When Co2Cu4AgNi (space group Pmm2) is calculated with EAM (force field), the Voigt–Reuss–Hill shear modulus is 43.76 GPa, the E$_{VRH}$ is 117.7 GPa, the Poisson's ratio (Hill) is 0.345, the longitudinal wave velocity of the polycrystalline aggregate is 4.532 km/s, the S-wave velocity of the polycrystalline material is 2.204 km/s and the θ$_{D}$ from the mean sound velocity is 318.4 K.
We ran PET-OMat-S (machine-learned potential) on SrY4Ag5 (space group P4/mmm) and found that its Voigt–Reuss–Hill shear modulus is 23.87 GPa, its E$_{VRH}$ is 62.41 GPa, its elastic modulus C$_{11}$ is 81.73 GPa, its elastic modulus C$_{12}$ is 38.50 GPa, its elastic modulus C$_{13}$ is 40.97 GPa and its elastic modulus C$_{33}$ is 81.78 GPa.